| Formula | Symmetry | Case | Theory | Remark | net spin magnetisation per cell [Bohr magnetons] | Largest single-site spin moment (m_max) [Bohr magnetons] |
|---|---|---|---|---|---|---|
| Zr₃SiO₈ | Cmmm, orthorhombic | Zr-site Bi (site 2 of 2), 1 out of 6 | r2SCAN meta-GGA | doubtful | 0.333 | 0.062 |
| SnSi2 | P3m1 | neutral Si vacancy (next to 1 Si and 3 Sn), 24-atom cell | r2SCAN meta-GGA | doubtful | 0.235 | 0.085 |